DFT results

The reaction O-Sn(NMe2)3* + H2O2 → O-Sn(NMe2)2(OOH)* + HNMe2 (co-reactant's ligand exchange; following O-H* + Sn(NMe2)4 → O-Sn(NMe2)3* + HNMe2; the grafted Sn is bonded to one O of the surface) on SiO2(101) (α-cristobalite, 4.9 single silanols/nm²) (simulation box cross-sectional area: 1.63 nm2) was studied in r²SCAN+rVV10, where its saddle-point imaginary-mode frequency (lower bound) equals 457 cm⁻¹.